DFT results

MACE-MPA-0 (machine-learned potential) gives Ga2Al8P4Sb5As (C2) an E_mix (ref. GaAl4P2As3 and GaAl4P2Sb3, both Imm2) of 12.58 meV atom⁻¹.
optPBE-vdW gives Co2Cu5 (R-3m) a magnetization M of 0.45 μB per atom.
WC gives ScPtIn2 (C2/m) a density of electronic states g(E) within roughly 0.4 eV on either side of the Fermi level of 0.545 states/eV per atom.
PBEsol gives a neutral Zn vacancy (site 3 of 3) in Sr2AuZn4Sn3 (P-4m2) (30-atom cell) a density of electronic states g(E) within roughly 0.4 eV on either side of the Fermi level of 0.360 states/eV per atom.